Simulation summary

According to LAK, the lithium tantalum niobium oxide Li$_2$TaNbO$_6$ in R3 has a harmonic mean of the directional hole effective masses of 2.057 m_0.
At the DFT-HSE06 level, a two-dimensional (2D) nanosheet of VOCl (vanadium(III) oxide chloride) (under an in-plane biaxial strain of -2%) shows a calculated band-gap energy of 2.3 eV.
According to rVV10, GeSiN$_2$O in Cc has an electron band mass of 0.41 m_0.
At the rSCAN level, PbSnSSe in R3m shows a calculated band-gap energy of 0.2 eV.
According to DFT (LDA), trigonal ordered WS₀.₅Se₀.₅Te in P3m1, trigonal (+1.5% (0001) biaxial strain) has a calculated band-gap energy of 0.3 eV.
At the GFN1-xTB (tight binding) level, the titanium carbide Ti$_4$C$_3$ in R3m (-2% [0001] uniaxial strain) shows an E$_{strain}$ of 4.127 meV/atom and a uniaxial stress (tension positive) of -6.002 GPa.
According to DFT (LDA), B2NP in P-6m2 has a formation energy of 0.0 eV atom⁻¹.
According to HSE06@PBE, Pb7GeO8 in Cm has a calculated lowest direct band-gap energy E$_{dir}$ of 1.983 eV.
At the GFN1-xTB (tight binding) level, SnSi5C6 in R3 (remark: without LO-TO splitting) shows a maximum zone-center phonon frequency (no LO-TO splitting) of 785 cm^-1.
At the DFT-r2SCAN level, intermetallic NaSn$_2$ in I4/mmm (in the unit cell of NaIn$_2$) shows a density of states within about 0.2 eV of the Fermi energy of 0.469 states/eV per atom and an average Fermi velocity of 9.473 10⁵ m/s.
According to MACE-MPA-0 (machine-learned potential), Li2MgNb2O7 in I4/mmm has a formation energy of -2.5 eV atom⁻¹.
According to DFT (LDA), GaSiGe$_2$ in P1 (ordered P1 structure with 50% unlike-atom pairs) (remark: doubtful) has a density of states within about 0.4 eV of the Fermi energy of 0.342 states/eV per atom.
According to DFT-PBE, α-tungstic oxide in P4/nmm has a bulk modulus B of 156 GPa. In experiments on WO3 (P21/c), the bulk modulus is 27 GPa.
At the DFT-r2SCAN level, orthorhombic copper germanium selenide in Imm2 ((001) biaxial strain, ε = -0.5%) shows a longest Ge bond length in the first coordination shell of 2.502 angstrom and a relative change in the (001) interplanar spacing of 0.609 %.
At the r²SCAN+rVV10 level, the titanium tantalum molybdenum selenide Ti$_2$TaMoSe$_8$ in Pmm2 ((010) biaxial strain, ε = +1.2%) shows a density of states within about 0.4 eV of the Fermi energy of 0.473 states/eV per atom.
According to PET-OMat-S (machine-learned potential), FeNi7 in Cmmm (-1.2% uniaxial strain along [001]) has an average volume per atom of 11 Å³/atom.
According to DFT-PBE, the tantalum hafnium chromium antimonide Ta$_3$Hf$_2$CrSb$_2$ in Pm has an avg. NN distance at the Cr site (14 neighbors) of 3.102 angstrom.
According to DFT-PBE, beta-cristobalite silicon dioxide in I$\bar{4}$2d ((001) biaxial strain, ε = +1%) has a lowest Γ-point phonon frequency excluding acoustic modes (imaginary reported as negative) of 110.3 cm^-1, an average high-frequency dielectric constant of 2.181, a mean long-wavelength refractive index of 1.477 and a birefringence Δn (n$_e$ − n$_o$) of 0.000. In experiments on unstrained SiO2 (amorphous), the electronic permittivity is 2.13 (293 K, square of refractive index) and the refractive index is 1.46 (infrared). In experiments on unstrained SiO2 (phase not stated), the size of the birefringence is 0.009.
According to r²SCAN+rVV10, Li$_6$SiWTe$_8$ in P$\bar{4}$2m ((001) biaxial strain, ε = +1.6%) has an E$_{strain}$ of 1.021 meV/atom and a half-trace of the in-plane stress tensor (compression negative) of 0.290 GPa.
According to DFT-PBEsol, the potassium thallium chloride KTlCl$_2$ in P$\bar{3}$m1 (in the unit cell of KTlBr$_2$) has a nearest-neighbor distance averaged over all atoms of 3.269 angstrom and an avg. NN distance at the Cl site (6 neighbors) of 3.277 angstrom.
According to PBE0@PBE, the indium aluminum nitride InAl$_2$N$_3$ in Cc has a calculated lowest direct band-gap energy E$_{dir}$ of 3.878 eV.
According to PBE+U, Ca6RhCr3O12 in R-3 has a formation energy of -2.7 eV atom⁻¹.
According to DFT-PBEsol, intermetallic Au$_3$In in P$\bar{3}$m1 has a lattice parameter a of 3.118 angstrom, a lattice parameter c of 8.775 angstrom, a calculated density of 15.86 g/cm³, a nearest-neighbor distance averaged over all atoms of 2.829 angstrom and a minimum distance from Au to any other atom of 2.820 angstrom.
According to revPBE, the chromium aluminum nitride CrAl$_2$N$_3$ in Pmmn (remark: not the ground state; doubtful) has a density of states within about 0.4 eV of the Fermi energy of 0.270 states/eV per atom and a spin polarization ratio near the Fermi energy of 49.52 %.
According to DFT-PBE, Al$_5$GaP$_3$As$_3$ in Cm has a harmonic mean of the directional hole effective masses of 0.261 m_0.
According to DFT-PBEsol, a two-dimensional (2D) nanosheet of Zr$_2$S$_3$Se has a calculated band-gap energy of 0.7 eV.
At the PBE+D3(BJ) level, Mo2S3Se in P3m1 (+1.2% uniaxial strain along [1-100]) (remark: doubtful) shows an electron band mass of 0.61 m_0.
According to DFT-PBE, intermetallic PtRu$_2$GaAl$_2$ in Cmmm has a calculated density of 10.35 g/cm³, a nearest-neighbor distance averaged over all atoms of 2.590 angstrom, a lattice parameter a of 4.242 angstrom, a cell parameter along the b axis of 12.69 angstrom, a lattice parameter c of 3.107 angstrom and an avg. NN distance at the Ru site (14 neighbors) of 2.796 angstrom.
At the DFT-PBEsol level, Mn2CoNi in Pmmm (+2.25% biaxial strain in the (100) plane) shows a calculated band-gap energy of 0.0 eV.
At the HSEsol level, the niobium vanadium oxide NbVO$_5$ in Cm ((001) biaxial strain, ε = -0.8%) shows a calculated band-gap energy of 3.1 eV.
At the DFT-HSE06 level, a two-dimensional (2D) nanosheet of FeBr$_2$ (ferrous bromide) (in the unit cell of CuBr$_2$) shows a magnetization M of 1.3 μ_B/atom.
According to DFT-r2SCAN, InS (indium(II) sulfide) in Pm$\bar{3}$m has a calculated density of 5.932 g/cm³, a nearest-neighbor distance averaged over all atoms of 2.989 angstrom, a lattice parameter a of 3.451 angstrom and a minimum distance from In to any other atom of 2.989 angstrom. As measured, InS (Pnnm) has a density of 5.18 g/cm³.